formula & case & functional & remark & O 1s BE shift (initial state only) vs. mean O BE of the defect-free film [eV] & defect-induced initial-state shift in the O 1s binding energy of the same atom [eV] \\
\hline
reduced-density amorphous InGaZnO4 (ρ = 5.53 g cm⁻³) & O atom (of a hydroxyl; neighbours Zn at 1.93 Å (which has 4 O), Ga at 1.96 Å (5 O); H at 0.981 Å; 0.98 Å from the defect) at interstitial H (charge -1; as a hydroxyl; nearest metals Ga at 2.4 Å, Zn at 2.5 Å, Zn at 2.5 Å, Zn at 2.9 Å and Ga at 3.1 Å) & DFT (r2SCAN) & not checked against measurements; a learned potential made the glass; it may ionize in a larger cell; metals trap two of the electrons, and in HSE06 such forms are almost never as stable as charge +1; includes a lasting rearrangement of the glass; without the cell's charged background, about 0.2 eV higher per unit of positive charge; with the core hole its sign may differ & 0.14 & 0.28 \\